Computed values

MgV2O4 in I4_1/amd, Bi substituting for vanadium (Bi_V), sublattice concentration 1/8
functional: BEEF-vdW
remark: doubtful: it includes the strain energy of another functional's geometry
substitution energy: 4.66 eV

RuRh2Co2Al5 in Cm
functional: PET-OMat-S (machine-learned potential)
volume: 12.8 Å³/atom